Simulation summary

According to MACE-MPA-0 (machine-learned potential), the (11-20) surface of BaSrMgPd in R3m (6.9 Å film) has a surface energy γ of 0.44 J/m². At the DFT-r2SCAN level, LaAsS (010) in Pnma (9.8 Å thick film) shows a surface energy γ of 1.27 J/m².